DFT results

1. ordered Ge0.25Si0.75O2 [#149], P312-ordered, unlike-pair fraction 38%: PBE+D3 (remark: doubtful: it includes the strain energy of another functional's geometry) total energy with respect to the P3-ordered phase -0.465 meV atom⁻¹